Simulation summary

r²SCAN+U predicts that Co2Ti3W(PO4)6 [R3] has a Bader volume averaged over Co sites of 10.9 Å³, a Bader volume averaged over Ti sites of 7.2 Å³, a Bader volume averaged over W sites of 12.9 Å³, a Bader volume averaged over P sites of 2.8 Å³ and a Bader volume averaged over O sites of 15.2 Å³.
r²SCAN+U+rVV10 predicts that CsMnPuI6 [P312] has an average volume per atom of 48.7 Å³/atom.
DFT (r2SCAN) predicts that Au14ZnSn [P4/mmm] has a single-crystal elastic constant C11 of 165 GPa, a single-crystal elastic constant C12 of 129 GPa, a single-crystal elastic constant C13 of 135 GPa, a single-crystal elastic constant C33 of 155 GPa, a single-crystal elastic constant C44 of 16.6 GPa and a single-crystal elastic constant C66 of 6.0 GPa.
DFT (r2SCAN) predicts that NiPd3 [Pm-3m] has a volume-normalized absorption cross section of a small nanosphere in water (400–700 nm) of 15 μm²/μm³ and a volume-normalized absorption cross section of a small nanosphere in water (700–1350 nm) of 2.9 μm²/μm³.
r²SCAN+rVV10 predicts that Rb2CuHCl6 [I4/mmm] has a distance between the nearest hydrogen and chlorine atoms of 1.56 Å, a distance between the nearest copper and chlorine atoms of 2.17 Å and a distance between the nearest rubidium and chlorine atoms of 3.46 Å.
DFT (r2SCAN) predicts that langasite-type La3Ga5HfO14 has a bulk elastic modulus of 136 GPa.
r²SCAN shifted to the HSE06 gap predicts that ZnCrO4 [Cmcm] has a long-wavelength refractive index of 2.23, an electronic contribution to the dielectric constant of 4.99, a n at 589 nm of 2.35, a long-wavelength Δn of 0.034, a Δn(589 nm) of 0.062 and a V-number of 14.
DFT (r2SCAN) gives MgRh5In4 [P4/mmm] an average QTAIM charge of Mg of 1.60 e, an average QTAIM charge of Rh of -0.86 e and an average QTAIM charge of In of 0.68 e.